Calculations on a (321) slab of cubic La<sub>3</sub>Cu<sub>3</sub>Bi<sub>2</sub>Sb<sub>2</sub> (space group I2<sub>1</sub>3) with r2SCAN (remark: may be polar) yield a surface energy of 1.03 J/m².

With r2SCAN, we obtain for a (10-2) slab of monoclinic TlSbP<sub>2</sub>S<sub>6</sub> (space group P2<sub>1</sub>) a surface energy of 0.14 J/m².

With r2SCAN, we obtain for a (101) slab of orthorhombic ZrSnTe<sub>3</sub> (space group Pnma) a surface energy of 0.09 J/m².

Calculations on a (111) slab of orthorhombic RaHg (space group Cmcm) with r2SCAN yield a surface energy of 0.38 J/m².

Calculations on a (101) slab of monoclinic Pd<sub>3</sub>Se<sub>4</sub> (space group C2/m) with LDA yield a surface energy of 0.46 J/m².

Calculations on the (110) surface of InSb3O6 (space group C2) with r²SCAN+rVV10 yield a surface energy of 0.67 J/m².

Calculations on the (100) surface of BiScTe3 (space group C2/c) with r²SCAN+D4 yield a surface energy of 0.34 J/m².

Calculations on a (021) slab of monoclinic Be<sub>2</sub>B<sub>3</sub>C<sub>2</sub>N<sub>7</sub> (space group Cm) with r²SCAN+rVV10 yield a surface energy of 0.97 J/m².

Calculations on the (111) surface of LaIrO3 (space group Pnma) with r2SCAN (remark: may be polar) yield a surface energy of 1.58 J/m².

With r²SCAN+rVV10, we obtain for a (112) slab of orthorhombic Sn<sub>2</sub>TeSe (space group Pmc2<sub>1</sub>) a surface energy of 0.39 J/m².

Calculations on a (100) slab of zircon-type yttrium arsenate (space group I4<sub>1</sub>/amd) with r2SCAN yield a surface energy of 0.71 J/m².

With r²SCAN+D4, we obtain for a (201) slab of orthorhombic Sb<sub>2</sub>TeSe<sub>2</sub> (space group Pnma) a surface energy of 0.20 J/m².

With r2SCAN, we obtain for a (010) slab of orthorhombic TaAlSi (space group Cmcm) a surface energy of 1.79 J/m².

With r2SCAN, we obtain for a (123) slab of tetragonal Mg<sub>2</sub>SnGeSb<sub>4</sub> (space group I-4) (remark: may be polar) a surface energy of 0.58 J/m².

With r2SCAN, we obtain for a (010) slab of monoclinic Ba<sub>2</sub>MgO<sub>3</sub> (space group C2/c) a surface energy of 0.61 J/m².

Calculations on the (311) surface of MgCdAs4 (space group F222) with r²SCAN+rVV10 (remark: may be polar) yield a surface energy of 0.73 J/m².

With r²SCAN+rVV10, we obtain for a (110) slab of triclinic MgRu<sub>2</sub>O<sub>8</sub> (space group P1) (remark: perhaps lowered by a distortion) a surface energy of 0.23 J/m².

With r²SCAN+rVV10, we obtain for a (100) slab of orthorhombic Zn<sub>11</sub>(CN<sub>2</sub>)<sub>10</sub>(OH)F (space group Imm2) a surface energy of 0.59 J/m².

Calculations on the (0001) surface of CsPt2As3 (space group R-3m) with r2SCAN yield a surface energy of 0.10 J/m².

With r2SCAN, we obtain for a (10-10) slab of trigonal GeSiB<sub>38</sub>As<sub>38</sub> (space group P3) (remark: may be polar) a surface energy of 1.82 J/m².

Calculations on a (011) slab of monoclinic Tl<sub>2</sub>Sb<sub>2</sub>O(PO<sub>4</sub>)<sub>2</sub> (space group P2<sub>1</sub>/c) with r2SCAN (remark: perhaps lowered by a distortion) yield a surface energy of 0.20 J/m².

With r²SCAN+rVV10, we obtain for a (100) slab of monoclinic InSb<sub>3</sub>Te<sub>6</sub> (space group P2<sub>1</sub>/m) (remark: may be polar) a surface energy of 0.28 J/m².

With r2SCAN, we obtain for the (100) surface of Ag3VSe4 (space group P-43m) a surface energy of 0.30 J/m².

With r²SCAN+D4, we obtain for a (01-1) slab of triclinic (BF<sub>3</sub>)(CF<sub>4</sub>)<sub>2</sub>(SeF<sub>4</sub>) (space group P1) a surface energy of 0.05 J/m².

Calculations on the (101) surface of Ca2LaGeN (space group P4/mbm) with r2SCAN yield a surface energy of 1.05 J/m².

Calculations on a (10-10) slab of hexagonal Ho<sub>3</sub>Fe<sub>6</sub>Cu<sub>2</sub>Sn<sub>4</sub> (space group P6<sub>3</sub>mc) with PBEsol yield a surface energy of 1.45 J/m².

Calculations on a (001) slab of monoclinic LiAl<sub>2</sub>NbN<sub>4</sub> (space group P2<sub>1</sub>) with r2SCAN yield a surface energy of 1.87 J/m².

Calculations on a (110) slab of tetragonal lead dioxide (PbO<sub>2</sub>) (space group I4/m) with r2SCAN yield a surface energy of 0.45 J/m².

Calculations on a (001) slab of orthorhombic AlTeI (space group Pbca) with r2SCAN yield a surface energy of 0.03 J/m².

With r2SCAN, we obtain for the (302) surface of CdTeSe (space group P213) a surface energy of 0.30 J/m².

Calculations on a (10-11) slab of hexagonal HfIrSn (space group P-62c) with r2SCAN yield a surface energy of 1.58 J/m².

Calculations on a (20-21) slab of 6H-silicon carbide with r2SCAN (remark: may be polar) yield a surface energy of 3.57 J/m². Experimentally, SiC (phase not stated) has a mean surface energy of 2.8 J/m² (ceramic).